DFT results

1. gaseous OsBr3, name: osmium tribromide: B2GP-PLYP-D3(BJ)//ωB97X-D3(BJ) (remark: the doublet is spin-contaminated, so the true gap may differ much) E_elec(S = 1/2) − E_elec(S = 3/2) 0.61 eV
2. gaseous IrHCl2⁺, quartet, cation of: dichlorohydridoiridium: PBE0-D3(BJ)//ωB97X-D3(BJ) (remark: the doublet is spin-contaminated, so the true gap may differ much) E_elec(S = 1/2) − E_elec(S = 3/2) 0.23 eV
3. gaseous IrFCl3, name: trichlorofluoroiridium: B2GP-PLYP-D3(BJ)//ωB97X-D3(BJ) E_elec(S = 1/2) − E_elec(S = 3/2) 0.49 eV
4. gaseous WH4⁻, quartet, anion of: tungsten tetrahydride: r2SCAN-D4//ωB97X-D3(BJ) (remark: the doublet is spin-contaminated, so the true gap may differ much) E_elec(S = 1/2) − E_elec(S = 3/2) 0.32 eV